At the r²SCAN level, BaGa<sub>2</sub>Sb<sub>2</sub>O<sub>7</sub> (R32, No. 155) shows a constant-volume specific heat (Cv, 298 K) of 0.371 kJ/(kg K).
At the r2SCAN+U level, the barium thulium nickel oxide BaTm<sub>2</sub>NiO<sub>5</sub> (Immm, No. 71) shows a constant-volume specific heat (Cv, 298 K) of 0.305 kJ/(kg K).